DFT results

Zr2SSe2Te in P3m1, no. 156 | rVV10 | density: 5.186 g/cm³ | mean distance to the nearest neighbour: 2.731 Å | lattice constant a: 3.758 Å | lattice constant c: 13.09 Å | mean distance from the Zr site to its first shell of neighbours: 2.693 Å
Zr5CN4 in R-3m, no. 166 | DFT (LDA) | density: 7.362 g/cm³ | mean distance to the nearest neighbour: 2.270 Å | lattice constant a: 3.226 Å | lattice constant c: 39.36 Å | mean distance from the Zr site to its 6 nearest neighbours: 2.278 Å
rock-salt lithium iodide | DFT-r2SCAN | density: 4.136 g/cm³ [measured: density 4.1 g/cm³]
Mg3SSeTe in P3m1 | DFT-PBEsol | density: 3.183 g/cm³ | mean distance to the nearest neighbour: 2.561 Å | lattice constant a: 4.244 Å | lattice constant c: 20.84 Å | mean distance from the Mg site to its 4 nearest neighbours: 2.606 Å
Ga3P2As in C2221 | DFT-PBE | density: 4.403 g/cm³ | mean distance to the nearest neighbour: 2.402 Å | lattice constant a: 5.585 Å | lattice constant b: 16.74 Å | lattice constant c: 5.583 Å
CsMoH3 in Pm-3m | DFT-PBEsol (remark: doubtful) | density: 5.567 g/cm³ | mean distance to the nearest neighbour: 2.222 Å | mean distance from the H site to its 2 nearest neighbours: 2.052 Å
Ga2InB3N6 in P3m1, no. 156 | PBE+D3(BJ) | density: 4.688 g/cm³ | mean distance to the nearest neighbour: 1.771 Å | lattice constant a: 2.813 Å | lattice constant c: 19.16 Å | mean distance from the In site to its 3 nearest neighbours: 2.109 Å
PdPtSi2 in Pmc21 | DFT-PBE | density: 9.758 g/cm³ | mean distance to the nearest neighbour: 2.446 Å | lattice constant a: 3.557 Å | lattice constant b: 6.080 Å | lattice constant c: 5.628 Å | mean distance from the Pt site to its 10 nearest neighbours: 2.689 Å